- amorphous SiO2 surface bearing 4.1 OH per square nanometre, etch step (*O)3SiF + HF(g) → (*O)2SiF2 + *OH (HF breaking the Si-O back bond), at a site where one Si atom starts bonded to F at 1.59, O at 1.60, O at 1.63, O at 1.63 Å, 1.45 nm² cell: transition-state theory on r2SCAN+rVV10 (remark: this method missed its lab check on barriers; one patch of a glass that a learned potential made; one site of one small amorphous model; the reference surface relaxed to a lower form; the surface is metastable, as it has a lower form) common logarithm of the elementary-step rate constant in s⁻¹ at 25 °C, referenced to the adsorbed state -7.9, common logarithm of the elementary-step rate constant in s⁻¹ at 250 °C, referenced to the adsorbed state 0.9, common logarithm of the elementary-step rate constant in s⁻¹ at 600 °C, referenced to the adsorbed state 5.5